DFT results

- Zr$_{7}$Ir$_{3}$(10$\bar{1}$0) (space group P6$_{3}$mc, no. 186): r²SCAN surface energy per unit area 1.7 J m⁻²
- ZrRhSb (space group P63/mmc): r2SCANh largest local moment 0.09 μB, magnetic polarization J 0.03 T
- margarite (CaAl$_{4}$Si$_{2}$O$_{10}$(OH)$_{2}$): r²SCAN shear modulus μ 64 GPa, Young's modulus of elasticity 160 GPa
- La$_{5}$Ag$_{3}$(110) (space group P4/mmm, no. 123): r²SCAN vacuum work function 2.9 eV